At the MACE-MPA-0 (machine-learned potential) level, a neutral Ag-on-Sr antisite (4-fold site) in Sr3Ag2 (space group R-3) (30-atom cell, Ag-rich) shows a formation energy E$_f$ of 0.4 eV.
According to PET-OMat-S (machine-learned potential), a neutral Ti-on-Co antisite in Ti2CoAl2 (space group I4mm) (25-atom cell, from the pure elements) has a formation energy E$_f$ of 1.6 eV.
At the HSE06 level, the neutral In vacancy (V$_{\mathrm{In}}$) (next to 3 In and 2 Zn) in BaZnIn$_6$ (space group #123) (32-site supercell, all Δμ = 0 relative to the elemental phases) (remark: doubtful: it includes the strain energy of another functional's geometry) shows a formation energy E$_f$ of 0.6 eV.
According to r2SCAN, a neutral N interstitial in Hf2Zr3C2N3 (space group Cm) (30-atom cell, from the pure elements) has a formation energy E$_f$ of 2.2 eV.
According to r²SCAN+SOC, a neutral Sc-on-Sb antisite (Sc$_{\mathrm{Sb}}$) in Ba$_2$Sc$_2$Sb$_2$P (space group #139) (35-site supercell, all Δμ = 0 relative to the elemental phases) has a formation energy E$_f$ of 4.6 eV.
According to LDA, a neutral Ge interstitial in LaGeI (space group P-3m1) (24-atom cell, from the pure elements) (remark: doubtful: it includes the strain energy of another functional's geometry) has a formation energy E$_f$ of 2.1 eV.
According to PET-OMat-S (machine-learned potential), the neutral As vacancy (V$_{\mathrm{As}}$) (site 4 of 5) in In$_4$Ga$_3$P$_2$As$_5$ (space group #160) (42-site supercell, all Δμ = 0 relative to the elemental phases) has a formation energy E$_f$ of 1.8 eV.
According to r²SCAN+SOC, a neutral Ge-on-Cu antisite (Ge$_{\mathrm{Cu}}$) in SrCuGe (space group #194) (24-site supercell, all Δμ = 0 relative to the elemental phases) has a formation energy E$_f$ of -1.2 eV.
According to MACE-MPA-0 (machine-learned potential), the neutral Sc self-interstitial (Sc$_{\mathrm{i}}$) in Sc$_3$Si$_5$ (space group #157) (supercell size: 24 atoms, chemical potential limit: Sc-rich) has a formation energy E$_f$ of 1.2 eV.
At the SCAN level, the neutral Bi vacancy (V$_{\mathrm{Bi}}$) in Sc$_2$BiTe (space group #166) (28-site supercell, all Δμ = 0 relative to the elemental phases) (remark: doubtful: it includes the strain energy of another functional's geometry) shows a formation energy E$_f$ of 3.1 eV.
According to r2SCAN, the neutral P vacancy (V$_{\mathrm{P}}$) (site 2 of 2) in Ga$_5$N$_2$P$_2$Sb (space group #8) (30-site supercell, all Δμ = 0 relative to the elemental phases) has a formation energy E$_f$ of 2.9 eV.
According to PBEsol, a neutral Pt vacancy (site 1 of 4) in Pt9Sn2Bi (space group P4/mmm) (24-atom cell, from the pure elements) has a formation energy E$_f$ of 0.4 eV.
At the HSE06 level, a neutral Cu-on-vanadium antisite (Cu$_{\mathrm{V}}$) in VCu$_5$Al$_2$ (space group #47) (32-site supercell, all Δμ = 0 relative to the elemental phases) (remark: doubtful: it includes the strain energy of another functional's geometry) shows a formation energy E$_f$ of 0.5 eV.
At the r2SCAN level, a neutral Ru-on-Bi antisite (Ru$_{\mathrm{Bi}}$) (site 1 of 2) in NaRuBi$_2$O$_6$ (space group #146) (30-site supercell, all Δμ = 0 relative to the elemental phases) shows a formation energy E$_f$ of 1.3 eV.
According to HSE06, a neutral S-on-Se antisite in CaAl2S2Se2 (space group Cccm) (56-atom cell, from the pure elements) has a formation energy E$_f$ of -0.3 eV.
At the AM05 level, a neutral Cu interstitial defect (Cu$_{\mathrm{i}}$) in ordered Ba$_2$AuAs$_{0.5}$P$_{0.5}$ (space group #10) (32-site supercell, all Δμ = 0 relative to the elemental phases) (remark: doubtful: it includes the strain energy of another functional's geometry) shows a formation energy E$_f$ of 0.8 eV.
According to r²SCAN+D4, the neutral In vacancy (V$_{\mathrm{In}}$) (site 1 of 2) in ordered In$_{0.5}$Ga$_{0.5}$S$_{0.75}$Te$_{0.25}$ (space group #156) (32-site supercell, all Δμ = 0 relative to the elemental phases) has a formation energy E$_f$ of 3.7 eV.
According to LDA, a neutral Ni interstitial in Sc4RhNi2 (space group R-3m) (28-atom cell, from the pure elements) (remark: doubtful: it includes the strain energy of another functional's geometry) has a formation energy E$_f$ of -1.3 eV.
At the vdW-DF2 level, the neutral Na vacancy (V$_{\mathrm{Na}}$) in bismuth sodium titanate (space group #99) (40-site supercell, all Δμ = 0 relative to the elemental phases) shows a formation energy E$_f$ of 4.3 eV.
According to LDA, the neutral K vacancy (V$_{\mathrm{K}}$) in potassium tetrafluorobromate(III) (space group #140) (24-site supercell, all Δμ = 0 relative to the elemental phases) (remark: doubtful: it includes the strain energy of another functional's geometry) has a formation energy E$_f$ of 6.2 eV.
According to PET-OMat-S (machine-learned potential), the neutral Nb vacancy (V$_{\mathrm{Nb}}$) (site 3 of 7) in Nb$_{13}$W$_3$ (space group #38) (supercell size: 32 atoms, chemical potential limit: Nb-rich) has a formation energy E$_f$ of 3.2 eV.
According to HSE06, a neutral N interstitial in CaCr2B6 (space group Immm) (27-atom cell, from the pure elements) (remark: doubtful: it includes the strain energy of another functional's geometry) has a formation energy E$_f$ of 2.8 eV.
At the r2SCAN level, a neutral Li interstitial in In3Ga5P8 (space group Amm2) (32-atom cell, from the pure elements) shows a formation energy E$_f$ of 0.6 eV.
According to r2SCAN, a neutral Te vacancy (site 1 of 4) in trigonal Cd6SSeTe4 (space group P3m1) (36-atom cell, from the pure elements) has a formation energy E$_f$ of 2.8 eV.
According to HSE06, the neutral Pb vacancy (V$_{\mathrm{Pb}}$) in BaPbHgO$_2$Br$_2$ (space group #8) (28-site supercell, all Δμ = 0 relative to the elemental phases) has a formation energy E$_f$ of 4.8 eV.
According to r2SCAN, a neutral H interstitial defect (H$_{\mathrm{i}}$) in Rb$_2$ScInCl$_6$ (space group #148) (30-site supercell, all Δμ = 0 relative to the elemental phases) has a formation energy E$_f$ of 1.5 eV.
According to PBEsol, a neutral Si-on-Ge antisite (Si$_{\mathrm{Ge}}$) in CaIr$_2$SiGe (space group #107) (25-site supercell, all Δμ = 0 relative to the elemental phases) has a formation energy E$_f$ of -0.7 eV.
According to PET-OMat-S (machine-learned potential), the neutral Pt vacancy (V$_{\mathrm{Pt}}$) (site 1 of 3) in Sr$_2$Pt$_4$PdGa$_3$ (space group #115) (30-site supercell, all Δμ = 0 relative to the elemental phases) has a formation energy E$_f$ of 1.6 eV.
At the PET-OMat-S (machine-learned potential) level, a neutral Y-on-Ca antisite (Y$_{\mathrm{Ca}}$) (8-fold site) in Ca$_3$YPt$_4$ (space group #139) (32-site supercell, all Δμ = 0 relative to the elemental phases) shows a formation energy E$_f$ of -1.0 eV.
At the PBEsol level, a neutral Mg-on-Zn antisite (Mg$_{\mathrm{Zn}}$) (site 3 of 5) in MgZn$_5$S$_5$Se (space group #8) (36-site supercell, all Δμ = 0 relative to the elemental phases) shows a formation energy E$_f$ of -1.1 eV.
According to LDA, a neutral As-on-N antisite (As$_{\mathrm{N}}$) (next to 3 Ga and 1 In) in ordered In$_{0.5}$Ga$_{1.5}$NAs (space group #6) (32-site supercell, all Δμ = 0 relative to the elemental phases) (remark: doubtful: it includes the strain energy of another functional's geometry) has a formation energy E$_f$ of -0.6 eV.
At the HSE06 level, a neutral Zr vacancy (site 3 of 3) in Zr5Ru6Al (space group Immm) (24-atom cell, from the pure elements) (remark: doubtful: it includes the strain energy of another functional's geometry) shows a formation energy E$_f$ of 5.7 eV.